DFT results

compound; space group; case; functional; remark; result
Y/W co-substituted ZrO2 (monoclinic, P21/c) with cation fractions of 6.25% and 3.12%, respectively; -; σ = 0, single SQS configuration, Zr29Y2WO64; r²SCAN; -; "εr^S (static, mean) 20.7; lowest principal static κ at fixed strain 16.7; middle principal static relative permittivity at fixed strain 21.7; largest principal static εr at constant strain 23.6"
transfer of the acac ligand from Mo(acac)* to O*, forming Mo* and CH3C(O)2CHC(CH3)O* on molybdenum (111); -; acac: acetylacetonate; harmonic transition-state theory on rev-vdW-DF2; "this method missed its lab check on barriers; the saddle is only one stage's, and another may be higher; DFT didn't follow the whole path"; "log10 k_fwd (s⁻¹ per site, unit coverages) at 200 °C -6.3; log10 k_fwd (s⁻¹ per site, unit coverages) at 300 °C -3.1; log10 k_fwd (s⁻¹ per site, unit coverages) at 400 °C -0.8; log10 of the site-normalized backward rate constant in s⁻¹ at unit coverages, 300 °C 3.7"
a-InGaZnO (In:Ga:Zn = 1:2:1); -; "O atom (bonded to 3 Ga; 2.92 Å from the defect) at an O vacancy (charge +2; the missing O was bonded to 1 In and 3 Ga; nearest metals In at 2.0 Å, Ga at 2.3 Å, Ga at 2.3 Å, Ga at 2.6 Å and Ga at 3.4 Å)"; r²SCAN; "such values missed their lab check; a learned potential made the glass; includes a lasting rearrangement of the glass"; "¹⁷O quadrupole coupling C_Q (eQV_zz/h) 5.86 MHz; quadrupolar asymmetry 0.23"
COOH(ads) on Rh(111) with an initial acetylacetonate coverage of 1.9 per nm²; -; 1.57 nm² cell, acac: acetylacetonate; r2SCAN+rVV10//rev-vdW-DF2; "the same calculation in rev-vdW-DF2 missed its lab check on clean surfaces; the slab's lower magnetic state isn't used; the clean surface's cell may differ in width"; change in adsorbate binding energy from the clean surface (positive = weakened, negative = strengthened) -0.35 eV
a single Mn adatom at a close-packed step of Al(100); -; -; r2SCAN+rVV10; the adatom is metastable, as it's lower once it enters or rearranges the surface; "first-neighbour Al distance at the step foot 2.62 Å; size of the Hirshfeld local spin moment at the step foot 4.26 μB"
an O vacancy with added H near the interface of monoclinic HfO2(001) on amorphous SiO2; -; 1.5 Å into the monoclinic HfO2 from interface 1; HSE06; "one site in one model; the passivant doesn't stay bonded at the defect; the defect moves or rebonds away from this site; its depth differs with its charge"; "net magnetic moment (spin only) in charge state +2 1 μB; distance from the H atom to its nearest bonded neighbor, O, in the +2 charge state 0.964 Å; IAO atomic charge of H for the defect in charge state +2 0.43 e; Hirshfeld spin moment of the Hf atom carrying the most spin, charge state +2 0.38 μB"
Pt2Si (diplatinum silicide); I4/mmm; unsupported 2.96-nm-thick nanosheet with (101) faces, made, 27 atomic planes, Pt termination top and bottom, bulk-truncated d12(Pt–Si) = 0.82 Å, 300 K, I ∥ [010]; PBEsol + non-self-consistent spin-orbit coupling on rescaled r2SCAN geometries; not checked against measurements; "ballistic conductance normalised to width 14.6 G₀/nm; ballistic conductance per unit cross-sectional area 0.383 ×10¹⁵ S/m²; area-normalized ballistic conductance relative to bulk 0.797; bulk-normalized conductivity (CRTA, same τ as bulk) 0.622"
4H-silicon carbide; -; Si-site As paired with C-site Cl (As(Si)–Cl(C)), C(h) and Si(h) sites, total moment 0 μB at q = +2 and 1 μB at q = +1, metastable geometry at q = +2; DD-r2SCAN; depends on the cell's size; "trap level Et − Ev (+1/+2) 2.31 eV; trap depth Ec − Et (+1/+2) 1.19 eV"